formula  space group  method  band-gap shift per unit pressure [meV/GPa]  calculated ∂Eg/∂(ln V) [eV]  calculated rate of change of the minimum vertical gap with the natural logarithm of volume [eV]  bulk modulus [GPa]
As2Ba2OZn2  P63/mmc  r²SCAN  60.7  -3.56  -3.56  58.7